Simulation summary

Zr2NaS3 in P-3m1; r²SCAN; D_calc: 4.33 g/cm3; atomization energy per atom: 5.30 eV per atom; total density of states (TDOS) at E_F: 0.234 per eV per atom
GaCuLi in P6_3/mmc; PBEsol; D_calc: 5.83 g/cm3; total density of states (TDOS) at E_F: 0.27 per eV per atom